formula, symmetry, case, functional, remark, result
Cs₂ThI₆, No. 225, -, BEEF-vdW, -, mean atomic volume 53.9 Å³ per atom
Ti₃MoPt(001) surface, No. 63, 4.4 Å thick film, r²SCAN, -, surface formation energy 2.19 J/m²
LiBa₃Nb₂O₉, No. 164, "neutral O monovacancy (next to 1 Li and 1 Nb), pure-element reservoirs, 30-atom supercell", HSE06, doubtful: it includes the strain energy of another functional's geometry, formation energy -2.33 eV
Ba₃In₂Ge₂(100) surface, No. 71, 6.7 Å thick film, PET-OMat-S (machine-learned potential), -, surface formation energy 0.54 J/m²